Calculated properties

CdPtRh2O6 (Cmmm) by SCAN+rVV10 => electronic DOS in a window of about ±0.4 eV centered on the Fermi energy 0.612 states/eV per atom
Y-Co-In compound Y₃Co₃In (Cmcm), Sn substitutional on In, 1 in every 6 substituted by r2SCAN+rVV10 => electronic DOS in a window of about ±0.4 eV centered on the Fermi energy 0.834 states/eV per atom, spin polarization P close to the Fermi level -26.80 %, net spin magnetization integrated over the cell 13.14 μ_B, maximum spin magnetic moment on a single atom 1.314 μ_B
Hf₄SiN₂ (Cmcm), neutral native Hf interstitial, calculated in a cell of 42 atoms by DFT (PBEsol) => electronic DOS in a window of about ±0.4 eV centered on the Fermi energy 0.375 states/eV per atom
YErNi6Si4 (P6/mmm) by DFT (PBEsol) (remark: not the ground state) => electronic DOS in a window of about ±0.4 eV centered on the Fermi energy 1.058 states/eV per atom, spin polarization P close to the Fermi level -41.11 %, maximum spin magnetic moment on a single atom 2.567 μ_B, YNi₃Si₂–ErNi₃Si₂ mixing energy (P6/mmm endmembers as reference) 2.643 meV per atom
Ba₃Bi₄O₁₂ (barium bismuth oxide) (Im3̄) by DFT (r2SCAN) (remark: doubtful) => electronic DOS in a window of about ±0.4 eV centered on the Fermi energy 0.073 states/eV per atom
BaRh3Ge2 (Imma) by DFT (r2SCAN) => electronic DOS in a window of about ±0.4 eV centered on the Fermi energy 0.389 states/eV per atom
Y₃Al₄Ge₂ (yttrium aluminum germanide) (P31m), neutral N interstitial defect, calculated in a cell of 27 atoms by DFT (r2SCAN) => electronic DOS in a window of about ±0.4 eV centered on the Fermi energy 0.338 states/eV per atom
Ti₂MoC₂Si (P6̄m2), N substitutional on C (next to 3 Mo and 3 Ti), 1 in every 16 substituted by hybrid DFT (HSE06) => electronic DOS in a window of about ±0.4 eV centered on the Fermi energy 0.317 states/eV per atom
Mg-Sc-Ru-Ga compound MgSc₄RuGa₂ (R3̄m), neutral vacancy on the Sc sublattice (14-fold site), calculated in a cell of 32 atoms by r2SCAN+rVV10 => electronic DOS in a window of about ±0.4 eV centered on the Fermi energy 0.457 states/eV per atom
NbPt6In (P4/mmm) by r2SCAN+SOC => electronic DOS in a window of about ±0.4 eV centered on the Fermi energy 0.349 states/eV per atom
BaAu₃Si (barium gold silicide) (I4mm) by DFT (r2SCAN) => electronic DOS in a window of about ±0.4 eV centered on the Fermi energy 0.398 states/eV per atom
Nb2MoVS8 (Pmm2), neutral S vacancy (next to 1 Mo and 2 Nb), 24-atom cell by HSE06+D3(BJ) => electronic DOS in a window of about ±0.4 eV centered on the Fermi energy 0.176 states/eV per atom, spin polarization P close to the Fermi level -18.74 %, net spin magnetization integrated over the cell 5.285 μ_B, maximum spin magnetic moment on a single atom 1.422 μ_B